{"formula": "Mn3Al4", "sg": "I4/mmm, #139", "xc": "revTPSS", "mass density [g/cm^3]": 5.19, "electronic density of states at the Fermi level N(EF) [per eV per atom]": 0.59}
{"formula": "ordered VW0.5Mo0.5", "sg": "Fm-3m, #225", "xc": "r²SCAN", "mass density [g/cm^3]": 11.04, "E_coh [eV per atom]": 5.84, "electronic density of states at the Fermi level N(EF) [per eV per atom]": 0.72}
{"formula": "Sc31IrAg32", "sg": "Im-3m", "xc": "r²SCAN", "mass density [g/cm^3]": 6.62, "signed distance to the hull of all other phases (positive above) [meV atom⁻¹]": 34, "E_coh [eV per atom]": 3.76, "electronic density of states at the Fermi level N(EF) [per eV per atom]": 0.73}
{"formula": "ScGeSi", "sg": "Cmcm, #63", "xc": "r2SCAN+rVV10", "mass density [g/cm^3]": 4.60, "signed distance to the hull of all other phases (positive above) [meV atom⁻¹]": 38, "E_coh [eV per atom]": 4.94, "electronic density of states at the Fermi level N(EF) [per eV per atom]": 0.34}
{"formula": "Sr3RhSn3", "sg": "C2/m, #12", "xc": "r2SCAN+rVV10", "mass density [g/cm^3]": 5.73, "signed distance to the hull of all other phases (positive above) [meV atom⁻¹]": 29, "E_coh [eV per atom]": 3.89, "electronic density of states at the Fermi level N(EF) [per eV per atom]": 0.52}
{"formula": "Mg4Zr3", "sg": "I4/mmm, #139", "xc": "r2SCAN+rVV10", "mass density [g/cm^3]": 3.93, "signed distance to the hull of all other phases (positive above) [meV atom⁻¹]": 12, "E_coh [eV per atom]": 3.60, "electronic density of states at the Fermi level N(EF) [per eV per atom]": 0.60}
{"formula": "Ag18FeN6Se5O18", "sg": "P3, #143", "xc": "r²SCAN", "mass density [g/cm^3]": 6.51, "signed distance to the hull of all other phases (positive above) [meV atom⁻¹]": 345, "E_coh [eV per atom]": 3.21}
{"formula": "Sr2MgSb2", "sg": "Cmc21", "xc": "r2SCAN+rVV10", "mass density [g/cm^3]": 4.36, "signed distance to the hull of all other phases (positive above) [meV atom⁻¹]": -29, "E_coh [eV per atom]": 3.38}